Computed values

Be on Si's site at the C core of the 90° Shockley partial in SiC (silicon carbide) (F-43m, no. 216) (Burgers vector 1/6⟨112⟩, line along ⟨110⟩, glide plane (111), core structure: glide set, with the double-period reconstruction, one defect per 12.3 Å of line) was studied in r²SCAN (remark: this method missed its lab check in Si), where its E$_{b}$ to the dislocation (E$_{b}$ > 0 attractive), E$_{F}$ − E$_{VBM}$ = 0.52 eV equals 1.41 eV and its E$_{b}$ to the dislocation (E$_{b}$ > 0 attractive), E$_{F}$ − E$_{VBM}$ = 1.72 eV equals 0.37 eV.

Within HSE06 on r2SCAN geometries, As on In's site at the In core of the 30° Shockley partial in InP (F-43m) (Burgers vector 1/6⟨112⟩, line along ⟨110⟩, glide plane (111), core structure: glide set, with its core atoms paired along the line, one defect per 16.7 Å of line) (remark: the same calculation in r2SCAN missed its lab check in Si; includes the potential of a charged line, which depends on the cell) is found to have a binding energy to the dislocation, positive if they attract, Fermi level 65% of the way up the gap, charge +2 at the core and +1 in the bulk of 1.77 eV, a binding energy to the dislocation in charge state +2 (positive = attractive) of 2.02 eV and a binding energy to the dislocation in charge state +1 (positive = attractive) of 1.52 eV.

Ge on Ga's site at the Ga core of the perfect 60° dislocation in GaAs (gallium arsenide) (F-43m, no. 216) (Burgers vector 1/2⟨110⟩, line along ⟨110⟩, glide plane (111), core structure: glide set, with a 5/7 ring and a single period, one defect per 16.0 Å of line) was studied in r²SCAN (remark: this method missed its lab check in Si; includes the potential of a charged line, which depends on the cell), where its E$_{b}$ to the dislocation (E$_{b}$ > 0 attractive), E$_{F}$ at midgap, q$_{core}$ = -1, q$_{bulk}$ = +1 equals 0.70 eV and its binding energy to the dislocation in charge state +1 (positive = attractive) equals 0.28 eV.

Within HSE06 on r2SCAN geometries, interstitial Ge at the 90° Shockley partial in Si (Fd-3m) (Burgers vector 1/6⟨112⟩, line along ⟨110⟩, glide plane (111), core structure: glide set, with the double-period reconstruction, one defect per 15.4 Å of line) (remark: the same calculation in r2SCAN missed its lab check; the core shifts or is rebuilt, so it depends on the defects' spacing) is found to have an E$_{b}$ to the dislocation (E$_{b}$ > 0 attractive), E$_{F}$ at midgap, q$_{core}$ = 0, q$_{bulk}$ = +2 of 2.03 eV, a binding energy to the dislocation in charge state 0 (positive = attractive) of 2.13 eV and a binding energy to the dislocation in charge state -1 (positive = attractive) of 2.49 eV.